Computed values

crystal	space group	theory	result
CsBaBi₆	R3̄m	r2SCAN	signed spin polarisation of the current (majority +, minority −) 0.0 %; smallest principal value of the plasma frequency tensor 0.53 eV; plasma frequency maximized over polarization directions 3.44 eV; electron mean free path–resistivity product λρ_0 30.8 10⁻¹⁶ Ω m²; best-axis ρλ product 20.9 10⁻¹⁶ Ω m²; product of bulk resistivity and mean free path along the least favourable axis 598.2 10⁻¹⁶ Ω m²
NaTc3O9	P-3m1	PBEsol	signed spin polarisation of the current (majority +, minority −) 0.0 %
Ba6AuInN2	P-6m2	r2SCAN	signed spin polarisation of the current (majority +, minority −) 0.0 %; smallest principal value of the plasma frequency tensor 1.15 eV; plasma frequency maximized over polarization directions 2.49 eV; electron mean free path–resistivity product λρ_0 35.2 10⁻¹⁶ Ω m²; best-axis ρλ product 26.8 10⁻¹⁶ Ω m²; product of bulk resistivity and mean free path along the least favourable axis 94.5 10⁻¹⁶ Ω m²
D024 TiPd₃	-	r2SCAN	signed spin polarisation of the current (majority +, minority −) 0.0 %; smallest principal value of the plasma frequency tensor 2.27 eV; plasma frequency maximized over polarization directions 2.59 eV; electron mean free path–resistivity product λρ_0 37.1 10⁻¹⁶ Ω m²; best-axis ρλ product 27.3 10⁻¹⁶ Ω m²; product of bulk resistivity and mean free path along the least favourable axis 45.1 10⁻¹⁶ Ω m²